a-InGaZnO4 (cooling rate 3 K/ps), O vacancy (charge +1; the missing O was bonded to 2 In and 1 Zn; nearest metals In at 2.0 Å, In at 2.1 Å, Zn at 2.1 Å, Ga at 2.9 Å and Zn at 3.4 Å); DFT-r2SCAN (remark: not checked against measurements; a learned potential made the glass; this form is never the stable one in HSE06); root-mean-square width of the entire electron spin resonance spectrum arising from indium, gallium and hydrogen hyperfine interactions 351.8 mT; standard deviation of the full EPR spectrum due to In, Ga and H hyperfine splittings excluding the largest-contributing nucleus 100.7 mT; participation ratio P of the spin distribution (~170-atom cell, whole cell = 1) 0.056
Br atom loss from gas-phase SiHBr2I⁻ to give SiHBrI⁻; ωB97M-V//ωB97X-D3(BJ) (remark: not checked against measurements); reaction energy for dissociation at 0 K 2.19 eV
the gas-phase ion-pair formation e⁻ + Si(OH)4 → Si(OH)3⁺ + OH⁻ + e⁻; CCSD(T)//ωB97X-D3(BJ) (remark: not checked against measurements); thermochemical threshold Eth(0 K) 10.85 eV
an isolated pair of neutral Sn and Hg atoms, lowest electronic state found, spin-unrestricted; scalar-relativistic r²SCAN; net number of unpaired spins at a separation of 1.5 Å 2; net number of unpaired spins at a separation of 1.6 Å 2; net number of unpaired spins at a separation of 1.8 Å 2; net number of unpaired spins at a separation of 2 Å 2; net number of unpaired spins at a separation of 2.2 Å 2; net number of unpaired spins at a separation of 2.4 Å 2
β-Si3N4 [P63/m], interstitial Fe, net spin 3 μB at charge -1 and 2 μB at charge -2, in a metastable form at charge -1; DFT-HSE06 (remark: the carrier changes its orbital on the way; such barriers missed their lab check, and real ones can be far lower); ΔEb for e⁻ capture (Marcus), initial charge state -1 0.00 eV; Eb (Marcus), hole capture, q = -2 1.95 eV
bare Mo(110), reaction [C6H5N]H* + InMe3 → [C6H5N]InMe2* + CH4 (InMe3 = trimethylindium) at a full inhibitor layer of aniline (bound by aniline → C6H6N* + ½ H2; 2.6 per nm²), 1.54 nm² cell; optB88-vdW//r²SCAN+rVV10 (remark: not checked against measurements; its electronic state is in doubt); energy barrier with respect to the adsorbed state 1.50 eV
substitutional W on one Al site 2.3 Å below the Al-terminated θ-CuAl2(001) surface; BEEF-vdW on rescaled rev-vdW-DF2 geometries (remark: the same calculation in rev-vdW-DF2 missed its lab check on pure metals); substitution energy of W for Al relative to bulk W and bulk Al 1.45 eV; energy of segregation from the corresponding site 4.7 Å deep to this site (negative if favorable) 0.26 eV
one Sr atom on free-standing pristine monolayer 1T-PtS2, where it lands; r²SCAN+rVV10; Bader charge of Sr 1.55 e; Hirshfeld magnetic moment of Sr 0.00 Bohr magnetons; M_tot 0 Bohr magnetons; r_min(Sr–S) 2.67 Å; r_min(Sr–Pt) 3.32 Å
gas-phase reaction Ru(vtms)(CO)4 → Ru(CO)4 + SiMe3(vinyl), vtms: vinyltrimethylsilane; r²SCAN-D4//PBE0-D3(BJ) (remark: this method missed its lab check); enthalpy of bond dissociation at 298 K 131.4 kJ mol⁻¹
amorphous multicomponent oxide with In, Ga and Zn cations in a mole ratio of 5:1:6, O atom (neighbours Ga at 1.84 Å (which has 4 O), In at 2.13 Å (6 O), In at 2.27 Å (6 O); 3.88 Å from the defect) at an O vacancy holding one H (charge +1; as H on metal; the missing O was bonded to 1 In, 1 Ga and 1 Zn; nearest metals Ga at 1.8 Å, Zn at 2.0 Å, In at 2.5 Å, Zn at 3.3 Å and In at 3.8 Å); HSE06 on r²SCAN geometries (remark: such values missed their lab check; a learned potential made the glass); ¹⁷O quadrupolar coupling constant C_Q 4.82 MHz; EFG asymmetry parameter η 0.53
a free-standing (100) film of 6 cation layers cut from monoclinic (P21/c) ZrO2, bare; r²SCAN+rVV10 (remark: not checked against measurements); surface energy (mean of both faces) 1.95 J m-2; excess energy over the monoclinic bulk crystal (space group P21/c) 562.1 meV per cation; magnitude of the vacuum-level offset between the two faces 0.00 eV
SiCO glass without hydrogen (carbon content 9 at.%, represented by Si42C10O64), reaction Si-O + H2 → Si-H + H-O of one molecule with one Si-O bond, for one 1.67 Å Si–O bond chosen for its low-energy transition state, attacked Si coordinated by 4 O, leaving O by 2 Si, Si–O–Si angle 158°; PBE0-D3(BJ) on r²SCAN+rVV10 geometries (remark: the same calculation in r2SCAN+rVV10 missed its lab check on reaction energies; the glass is a bond-switching model); net reaction energy E_rxn (reference: molecule in vacuum and empty glass matrix, negative values favorable) -0.18 eV
CH3* → CH2* + H* on Rh(111); harmonic transition-state theory on RPBE//rev-vdW-DF2; decadic logarithm of the forward rate coefficient in s⁻¹ at 200 °C 9.2; decadic logarithm of the forward rate coefficient in s⁻¹ at 300 °C 9.9; decadic logarithm of the forward rate coefficient in s⁻¹ at 400 °C 10.4; base-10 logarithm of the per-site reverse rate constant in s⁻¹ at 300 °C and unit coverages 7.9
gas-phase reaction GaFCl2 → GaFCl + Cl; a collision-limit estimate on r²SCAN-D4//PBE0-D3(BJ) (remark: not checked against measurements); upper bound on log10(k∞/s⁻¹) at 200 °C -26.6; upper bound on log10(k∞/s⁻¹) at 300 °C -19.0; upper bound on log10(k∞/s⁻¹) at 400 °C -13.7
amorphous HfO2 with 6.7 OH per nm², reaction Hf(NMe2)4 → HfC8H24N4(H)* (in which the surface's O-H bond parts, with what it took from the surface in brackets; Hf(NMe2)4 = tetrakis(dimethylamido)hafnium) at a full inhibitor layer of iodoethane (bound by EtI → C2H5* + I*; 1.7 per nm²), 1.19 nm² cell; HSE06-D3(BJ)//r²SCAN+rVV10 (remark: not checked against measurements; from a constrained structure, not a true saddle; one patch of a glass that a learned potential made; other bonds change too); transition-state energy relative to the separated reactants -1.06 eV; increase in TS energy caused by the inhibitor, relative to the uninhibited surface, each at its best site 1.41 eV
oxygen vacancy (V_O) close to the interface between amorphous HfO2 and amorphous In3GaZn2O8, a-HfO2 side, 4.3 Å from interface 2, site with 3 Hf nearest neighbors; DFT-HSE06 (remark: one site in one model; one charge is only metastable; a lower structure may be missing; this method missed its lab check; includes rebonding); mass-weighted atomic displacement on charge capture or emission, ΔQ (+2/0) 24.9 amu^½ Å